Computed values

compound & case & method & remark & result \\
\hline
near-interface interstitial H atom in the Al₂O₃-on-GaN(0001) stack & site in GaN, distance to interface 1 = 2.5 Å, GaN(0001) of Ga polarity next to Al₂O₃, q = +1: bound to 1 N, q = -1: bound to 2 Ga & TASK & one site in one model; its depth differs with its charge; the same calculation in HSE06 missed its lab check & Fermi level position above the GaN VBM where the stable charge state changes between +1 and -1 2.58 eV \\
O vacancy close to the SiO₂/GaN interface for the two polar orientations of GaN & 2.5 Å deep in a-SiO₂ on Ga-face GaN (0001), interface 1, 2 Si neighbours & DFT-r2SCAN & one site in one model; a metastable level in HSE06; a lower state of another sort isn't counted; the defect moves or rebonds away from this site; a charge may be bound only by the small cell; the same calculation in HSE06 missed its lab check & Fermi level position above the GaN VBM where the stable charge state changes between +2 and +1 1.81 eV \\